[DFT (r2SCAN)] BaSr3As2 in P-3m1: volumetric mass density = 3.20 g/cm^3, formation energy with respect to competing phases = 81 meV atom⁻¹, atomization energy per atom = 3.25 eV atom⁻¹, electronic density of states at the Fermi level N(E_F) = 0.49 per eV per atom
[DFT (PBEsol)] Ba2O9SrW2 in P-1, #2: volumetric mass density = 6.59 g/cm^3
[DFT (PBE)] H5LiTi2 in P3m1, #156: volumetric mass density = 2.78 g/cm^3, formation energy with respect to competing phases = 73 meV atom⁻¹, atomization energy per atom = 3.34 eV atom⁻¹, electronic density of states at the Fermi level N(E_F) = 0.27 per eV per atom
[r2SCAN+rVV10] Rb2NaGaSb2 in Ibam: volumetric mass density = 4.12 g/cm^3, formation energy with respect to competing phases = -34 meV atom⁻¹, atomization energy per atom = 2.47 eV atom⁻¹
[DFT (r2SCAN)] Cl2SSn2 in Fdd2, #43: volumetric mass density = 3.90 g/cm^3, atomization energy per atom = 3.21 eV atom⁻¹
[DFT (r2SCAN)] LaTaON2 in Pmc21: volumetric mass density = 9.06 g/cm^3, formation energy with respect to competing phases = 11 meV atom⁻¹, atomization energy per atom = 7.10 eV atom⁻¹
[DFT (r2SCAN)] Li6TiSi2O9 in Cmc21: volumetric mass density = 2.63 g/cm^3, formation energy with respect to competing phases = 30 meV atom⁻¹, atomization energy per atom = 5.47 eV atom⁻¹
[DFT (r2SCAN)] orthorhombic magnesium silicon nitride: volumetric mass density = 3.15 g/cm^3, formation energy with respect to competing phases = -215 meV atom⁻¹, atomization energy per atom = 5.36 eV atom⁻¹ [experimental value: density = 3140 kg/m³ (ceramic, 300 K)]
[r2SCAN+rVV10] AgCl3Sn in R3c, #161: volumetric mass density = 4.09 g/cm^3, atomization energy per atom = 3.08 eV atom⁻¹
[r2SCAN+rVV10] AlAs2CaGa in P6_3mc, #186: volumetric mass density = 4.18 g/cm^3, formation energy with respect to competing phases = 27 meV atom⁻¹, atomization energy per atom = 3.83 eV atom⁻¹
[r2SCAN+D4] PtTa2Se6 in C2/m: volumetric mass density = 8.41 g/cm^3, formation energy with respect to competing phases = -5 meV atom⁻¹, electronic density of states at the Fermi level N(E_F) = 0.15 per eV per atom
[DFT (r2SCAN)] Pt5InGe in P4/mmm: volumetric mass density = 16.88 g/cm^3, formation energy with respect to competing phases = -13 meV atom⁻¹, atomization energy per atom = 5.41 eV atom⁻¹, electronic density of states at the Fermi level N(E_F) = 0.43 per eV per atom
[DFT (r2SCAN)] BiPb in P4/mmm, #123: volumetric mass density = 10.75 g/cm^3, formation energy with respect to competing phases = 75 meV atom⁻¹, atomization energy per atom = 2.48 eV atom⁻¹, electronic density of states at the Fermi level N(E_F) = 0.50 per eV per atom
[r2SCAN+rVV10] TlBiZr2Cl4 in P-6m2: volumetric mass density = 6.09 g/cm^3, formation energy with respect to competing phases = 162 meV atom⁻¹, atomization energy per atom = 4.14 eV atom⁻¹, electronic density of states at the Fermi level N(E_F) = 0.34 per eV per atom
[DFT (r2SCAN)] ordered Sr0.5Ca0.5S in R-3m, #166: volumetric mass density = 3.15 g/cm^3, formation energy with respect to competing phases = 13 meV atom⁻¹
[r2SCAN+rVV10] CsH4Sc in P4/mmm, #123: volumetric mass density = 2.92 g/cm^3, formation energy with respect to competing phases = 149 meV atom⁻¹, atomization energy per atom = 2.76 eV atom⁻¹